{"compound": "ScTiRuFe", "space_group": "F-43m", "system": "on the lattice of ScZrRuFe", "method": "r2SCAN meta-GGA", "remark": "doubtful", "density of states within about 0.2 eV of the Fermi energy [states/eV per atom]": 1.048, "mean Fermi velocity ⟨v_F⟩ [10⁵ m/s]": 2.869, "spin polarisation near the Fermi level [%]": -61.23, "highest spin magnetic moment among all atomic sites [μB]": 2.490}
{"compound": "Nb6IrPt", "space_group": "Pm-3", "method": "DFT (PBEsol)", "atomic volume [Å3/atom]": 16.7}